{"compound": "parallel bilayer of WSi2N4 with its upper layer shifted 5/12 of the cell's long diagonal from AbBcBbA AbBcBbA stacking", "system": "under a vertical pressure of 1 GPa, sites lettered from the bottom, anions in capitals, AbBcBbA BcCaCcB is at 1/3", "method": "r2SCAN+rVV10", "remark": "not checked against measurements", "energy (enthalpy) relative to AbBcBbA BcCaCcB stacking [meV per unit cell]": 9.00, "interlayer spacing between the facing atomic planes [Å]": 2.950, "electrostatic potential step (vacuum above minus below) [mV]": 110.2}